Computed values

Crystal  System  Method  Remark  Result
vacuum-separated Hf0.5Zr0.5O2 (111) slab containing 5 cation layers and constructed from the monoclinic structure (space group P21/c)  Hf and Zr in alternate planes, with 1 × (3 O replaced by 2 N) on each face per 49 Å² cell  r²SCAN+rVV10  not checked against measurements  magnitude of the difference between its faces' vacuum levels 0.04 eV; change in ionisation energy from the bare film (from the bulk band edge, mean of both faces) -0.64 eV
a free-standing (111) film of 5 cation layers cut from cubic (Fm-3m) HfO2  with 2 × (O replaced by NH) on each face per 44 Å² cell  r²SCAN on r²SCAN+rVV10 geometries  not checked against measurements; the film left that phase as it relaxed, and what it became depends on the search; sensitive to the arrangement of H  magnitude of the difference between its faces' vacuum levels 0.00 eV
a free-standing (01-11) film of 6 cation layers cut from hexagonal (P-3m1) La2O3  indexed on a 3.9 × 3.9 × 6.1 Å cell, 2×1 cell, with 8 H2O taken up on each face per 55 Å² cell  PBEsol on r²SCAN+rVV10 geometries  not checked against measurements; some molecules are loosely bound and turn easily; sensitive to the arrangement of H  magnitude of the difference between its faces' vacuum levels 0.00 eV